{"formula": "TiSnS4", "sg": "P2/m", "xc": "r2SCAN+rVV10", "elastic stiffness constant C44 [GPa]": 9.9, "elastic stiffness constant C55 [GPa]": 9.6, "elastic stiffness constant C66 [GPa]": 43.2, "elastic stiffness constant C15 [GPa]": -2.1, "elastic stiffness constant C25 [GPa]": 2.9, "elastic stiffness constant C35 [GPa]": 0.0}
{"formula": "La3Sn5", "sg": "Cmcm", "xc": "DFT (r2SCAN)", "R(450 nm) [%]": 52, "R(550 nm) [%]": 55, "R(633 nm) [%]": 56, "R(650 nm) [%]": 55}
{"formula": "monoclinic tridymite (SiO2)", "sg": "Cc", "xc": "DFT (r2SCAN)", "number of 3p electrons per silicon atom in filled states": 0.9, "band center ε_3p − E_VBM of occupied Si states [eV]": -4.59, "number of 2p electrons per oxygen atom in filled states": 5.2, "band center ε_2p − E_VBM of occupied O states [eV]": -2.71}
{"formula": "Y6Ru5Pt", "sg": "Immm", "xc": "DFT (r2SCAN)", "remark": "metallic, and in good metals electrons carry most of the heat", "K/μ": 2.33, "longitudinal sound velocity [km s⁻¹]": 4.68, "shear-wave speed c_s [km s⁻¹]": 2.44, "mean sound velocity v_m [km s⁻¹]": 2.73, "Debye temp. [K]": 301, "minimum lattice contribution to the thermal conductivity [W/(m K)]": 0.73}
{"formula": "RbNbS3", "sg": "Cmc2_1", "xc": "r2SCAN+rVV10 shifted to the HSE06 gap", "index of refraction along a at a wavelength of 589 nm": 3.11, "n (E ∥ b, λ = 589 nm)": 2.86, "n (E ∥ c, λ = 589 nm)": 3.54}
{"formula": "CdMnCl6", "sg": "R-3m", "xc": "hybrid DFT (HSE06)", "computed E_g (direct) [eV]": 2.21}
{"formula": "C10H18CaCl2N2O4", "sg": "P2_1/c", "xc": "r2SCAN+rVV10", "elastic stiffness constant C46 [GPa]": -0.7}
{"formula": "YSi", "sg": "Cmcm", "xc": "DFT (r2SCAN)", "average Bader volume of Y [Å3]": 17.1, "average Bader volume of Si [Å3]": 26.6}
{"formula": "CaGdAgF6", "sg": "P-6", "xc": "DFT (r2SCAN)", "net magnetic moment μ [μB per atom]": 0.00}
{"formula": "K2ReF8", "sg": "Pnma", "xc": "DFT (r2SCAN)", "absolute value of the spin moment μ_S at the Re site (SOC included) [μB]": 0.48, "net spin magnetic moment including spin–orbit interaction [μB per formula unit]": 0.98}
{"formula": "Sc2Co5B4", "sg": "Fmmm", "xc": "DFT (r2SCAN)", "mean net atomic charge of Sc from Bader analysis [e]": 1.65, "mean net atomic charge of Co from Bader analysis [e]": -0.31, "mean net atomic charge of B from Bader analysis [e]": -0.43}
{"formula": "W12SiB6", "sg": "Im-3", "xc": "DFT (r2SCAN)", "computed electronic band gap E_g with SOC included [eV]": 0.00}
{"formula": "IrPdPt2", "sg": "P4/mmm", "xc": "r2SCAN+SOC", "MAE density [MJ/m³]": -2.68, "MCA energy [meV per magnetic atom]": -0.50, "spin magnetization [T]": 0.21}
{"formula": "Ba2CuSn3", "sg": "Fmmm", "xc": "DFT (r2SCAN)", "optical dielectric constant (real part, 633 nm)": 2.9, "imaginary part of the dielectric function at 633 nm": 17}
{"formula": "Cu2HfTeSe2", "sg": "C2/m", "xc": "DFT (r2SCAN)", "energy spacing of the two uppermost valence bands [eV]": 0.23}
{"formula": "Ca2Eu2BiAsO", "sg": "I4mm", "xc": "hybrid DFT (HSE06)", "computed band gap E_g [eV]": 0.63}